DFT results

* Ti₄MoC₄ (space group I4/m), (001) facet, 8.6 Å film: DFT-r2SCAN surface energy σ 1.75 J/m²
* Tl₂SeBr₆ (space group I4/m), (101) facet, 5.9 Å film: DFT-HSE06 E_vac − E_CBM 4.37 eV
* Sr₄PSbCl₂ (space group P2/m): PET-MAD-S 1.6 (machine-learned potential) GH 19.97 GPa, modulus of elasticity (Hill average) 48.63 GPa, highest phonon frequency at q = 0 for the cell used in the calculation 239.2 cm⁻¹, ν_VRH 0.218, vL (polycrystal) 3.885 km s⁻¹, S-wave velocity of the polycrystalline material 2.334 km s⁻¹
* Pb4STeSe2 (space group P21/m): DFT-HSE06 atomic volume 29.8 Å^3/atom
* Cu₂Ti₃CrS₈ (space group R3̄m): SOGGA11 (remark: not the ground state) DOS within ~0.4 eV of EF 0.433 states/eV per atom, highest spin moment of any atom 2.617 μ_B
* ZnIn₂VO₆ (space group P1): DFT-r2SCAN highest spin moment of any atom 0.817 μ_B
* tantalum disilicide (TaSi₂) (space group P3₂12), lead-for-tantalum substitution (Pb_{Ta}), 1 in 9: optB86b-vdW DOS within ~0.4 eV of EF 0.321 states/eV per atom
* Zr₄AuGaN₂ (space group P6̄m2): DFT-PBEsol lowest optical phonon frequency at Γ (imaginary shown as negative) 61.20 cm⁻¹
* Sc₃RhGaAl₂Sn₂, (010)-oriented slab, about 12 Å thick ({10-10} on the underlying hexagonal axes), with Hf for the outermost Sc: BEEF-vdW DOS within ~0.2 eV of EF 0.328 states/eV per atom
* Y4GaTeSe2 (space group P2/m), neutral Y vacancy (next to 1 Ga, 3 Se and 2 Te), 32-atom cell, from the pure elements: DFT (LDA) (remark: doubtful: it includes the strain energy of another functional's geometry) formation enthalpy 2.32 eV
* Ba₈Ca (space group I4/mmm), (001) facet, 9.4 Å film: DFT-HSE06 (remark: doubtful: it includes the strain energy of another functional's geometry) surface energy σ 0.30 J/m²
* RuCo₂Ni₂RhAl₆ (space group Pmm2): HISS DOS within ~0.4 eV of EF 0.202 states/eV per atom, spin polarization around the Fermi energy 12.52 %, highest spin moment of any atom 1.431 μ_B
* CoPt₃ (space group Pm3̄m), germanium-for-platinum substitution (Ge_{Pt}), 1 in 24: DFT-PBEsol lattice parameter along the a axis 3.828 Å, doped-site bond distance d_avg, averaged over the 12 nearest neighbours 2.697 Å, relative change in mean atomic volume -0.145 %
* CoAl₂TeO₈ (space group Cmmm): DFT-PBEsol vL (polycrystal) 8.434 km s⁻¹, S-wave velocity of the polycrystalline material 4.825 km s⁻¹, Debye characteristic temperature from elastic data 754.0 K
* chalcopyrite zinc tin arsenide, hafnium-for-tin substitution (Hf_{Sn}), 1 in 8: DFT (LDA) (remark: doubtful: it includes the strain energy of another functional's geometry) substitutional energy -0.18 eV
* Sc₆NiZn₅ (space group Cmmm), (010) facet, 13.9 Å film: DFT-HSE06 calculated band gap Eg 0.00 eV